Computed values

Formula	Space group	Case	Functional	Remark	V/N [Å^3/atom]
Cd5PRu6	Immm	-	hybrid DFT (HSE06)	doubtful	16.2
KTe6U2	Immm	uniaxial strain ∥ [001]: +0.75%	DFT-LDA	-	31.2